Computed values

SnSi6C (P1), Al substituting for Sn, 1 in 4 / DFT-r2SCAN (remark: doubtful: it includes the strain energy of another functional's geometry) / substitution energy: -0.45 eV
NaZnSb (sodium zinc antimonide) (P4/nmm), (1 0 0) surface plane, 8.8-Å-thick slab / DFT-PBEsol / ionization energy: 3.41 eV
Pt2Se3S, two-dimensional structure / DFT-PBE (remark: doubtful: the cell and its end members may not have kept one structure) / energy of mixing from PtS2 and PtSe2 as such sheets: 3.313 meV/atom
Ga4PAs3 (Amm2) / GFN1-xTB (tight binding) / volume: 23.6 Å³/atom
Ag3ClF2 (I4/mmm) / DFT-PBE (remark: doubtful: the cell is unstable against strain in DFT) / elastic constant C44: 1.25 GPa / Poisson's ratio (Hill average): 0.442
PbSnBr6 (R3) / DFT (LDA) / calculated band gap: 1.31 eV
Sn2SiGe5 (P3m1) / DFT-PBEsol / calculated band gap: 0.00 eV
TiMo2RuN2(1 0 0) surface (Imm2), 8.3-Å-thick slab / DFT-PBE / density of states within about 0.2 eV of the Fermi level: 0.577 states/eV per atom